First-principles data

amorphous zirconium silicon oxide (Si/(Zr+Si) = 0.36)
functional: DFT (r2SCAN)
remark: a learned potential made the glass
ε_s: 14.3

amorphous InSiZnOx (In:Si:Zn = 80:13:7)
functional: r2SCAN+rVV10
remark: a learned potential made the glass
mass density ρ_m: 6.187 g/cm^3
Young's modulus (Y): 95.5 GPa
mean cation coordination number: 5.32
mean bond length: 2.099 Å
energy of formation from the elements: -1.94 eV per atom

amorphous LaZrOx (La:Zr = 63:37)
functional: DFT (r2SCAN)
remark: a learned potential made the glass
ε_s: 25.4

amorphous GaSnWHfOx (Ga:Sn:W:Hf = 50:27:14:9)
functional: r2SCAN+rVV10
remark: a learned potential made the glass
mass density ρ_m: 6.325 g/cm^3
Young's modulus (Y): 110 GPa
mean cation coordination number: 5.22
mean bond length: 1.968 Å
energy of formation from the elements: -2.12 eV per atom

amorphous HfAlZrBaOx (Hf:Al:Zr:Ba = 60:16:16:8)
functional: DFT (r2SCAN)
remark: a learned potential made the glass
ε_s: 16.9

amorphous Si-Al-O-N (cation ratio Si:Al = 52:48, N/(N+O) = 0.48)
functional: r2SCAN with HSE06's shift
remark: a learned potential made the glass
calculated optical band gap (Tauc): 5.06 eV
RI at 633 nm: 1.812

amorphous aluminum boron oxide (Al0.76B0.24O1.5)
functional: r2SCAN with HSE06's shift
remark: a learned potential made the glass
calculated optical band gap (Tauc): 5.94 eV
RI at 633 nm: 1.633

amorphous Si90Mg10 oxide
functional: hybrid DFT (HSE06)
remark: a learned potential made the glass
calculated band gap E_g including band-tail states: 5.92 eV

amorphous TiTaZrOx (Ti:Ta:Zr = 71:16:13)
functional: r2SCAN with HSE06's shift
remark: a learned potential made the glass
calculated optical band gap (Tauc): 4.17 eV
RI at 633 nm: 2.316

amorphous Si-Ta-O-N (cation ratio Si:Ta = 69:31, N/(N+O) = 0.12)
functional: DFT (r2SCAN)
remark: a learned potential made the glass
form. energy: -2.649 eV per atom

amorphous indium gallium aluminum oxide (Ga/(In+Ga+Al) = 0.17, Al/(In+Ga+Al) = 0.16)
functional: r2SCAN with HSE06's shift
remark: a learned potential made the glass
RI at 633 nm: 2.013

amorphous zirconium silicon tellurium oxide (Zr/(Zr+Si+Te) = 0.21, Si/(Zr+Si+Te) = 0.1)
functional: r2SCAN with HSE06's shift
remark: a learned potential made the glass
calculated optical band gap (Tauc): 3.75 eV
RI at 633 nm: 2.088

amorphous SiAlZrOx (Si:Al:Zr = 59:30:11)
functional: DFT (r2SCAN)
remark: a learned potential made the glass
ε_s: 6.09

amorphous Ge–As–Te (50 at.% Ge, 12 at.% As and 38 at.% Te)
functional: r2SCAN+rVV10
remark: a learned potential made the glass
mass density ρ_m: 5.387 g/cm^3
Young's modulus (Y): 35.9 GPa
mean coordination number ⟨r⟩: 3.16
mean bond length: 2.613 Å
energy of formation from the elements: 0.0821 eV per atom

amorphous Sn65Al30In5 oxide
functional: r2SCAN+rVV10
remark: a learned potential made the glass
mass density ρ_m: 5.856 g/cm^3
Young's modulus (Y): 140 GPa
mean cation coordination number: 5.54
mean bond length: 2.012 Å
energy of formation from the elements: -2.13 eV per atom

amorphous Si83Al17 oxynitride with 53% N
functional: DFT (r2SCAN)
remark: a learned potential made the glass
ε_s: 7.05

amorphous Ge–Te (39 at.% Ge and 61 at.% Te)
functional: DFT (r2SCAN)
remark: a learned potential made the glass
ε_s: 34.0

amorphous Ga28Te66Se6
functional: r2SCAN with HSE06's shift
remark: a learned potential made the glass
RI at 1550 nm: 3.847

amorphous Ag–Si–Se (21 at.% Ag, 25 at.% Si and 54 at.% Se)
functional: r2SCAN+rVV10
remark: a learned potential made the glass
mass density ρ_m: 4.834 g/cm^3
Young's modulus (Y): 30.6 GPa
mean coordination number ⟨r⟩: 3.59
mean bond length: 2.507 Å
energy of formation from the elements: -0.270 eV per atom

amorphous SiMgBOx (Si:Mg:B = 57:26:17)
functional: DFT (r2SCAN)
remark: a learned potential made the glass
ε_s: 5.27

amorphous Si–Sb–Te (37 at.% Si, 20 at.% Sb and 43 at.% Te)
functional: r2SCAN with HSE06's shift
remark: a learned potential made the glass; this method failed a lab check: Tauc gap, between like materials
calculated optical band gap (Tauc): 0.857 eV

amorphous GaSiZnOx (Ga:Si:Zn = 44:30:26)
functional: DFT (r2SCAN)
remark: a learned potential made the glass
ε_s: 8.19

amorphous SiPZnOx (Si:P:Zn = 62:23:15)
functional: r2SCAN+rVV10
remark: a learned potential made the glass
mass density ρ_m: 2.596 g/cm^3
Young's modulus (Y): 60.2 GPa
mean cation coordination number: 4.00
mean bond length: 1.651 Å
energy of formation from the elements: -2.65 eV per atom

amorphous HfYZrMgOx (Hf:Y:Zr:Mg = 60:16:16:8)
functional: DFT (r2SCAN)
remark: a learned potential made the glass
ε_s: 19.7